Simulation summary

r²SCAN+rVV10//rev-vdW-DF2 run on NH2NH adsorbed on Ru(0001) precovered with 1.9 (MeCp) per nm², 1.59 nm² cell (remark: the same calculation in rev-vdW-DF2 missed its lab check on clean surfaces; the clean surface's cell may differ in width) finished: ΔE_ads relative to the clean surface (positive = weaker adsorption) = 0.40 eV
optB88-vdW//rev-vdW-DF2 run on N2 adsorbed on Ir(111) precovered with 1.9 (EtCp) per nm², 1.61 nm² cell (remark: the same calculation in rev-vdW-DF2 missed its lab check on clean surfaces; the clean surface's cell may differ in width) finished: ΔE_ads relative to the clean surface (positive = weaker adsorption) = 0.09 eV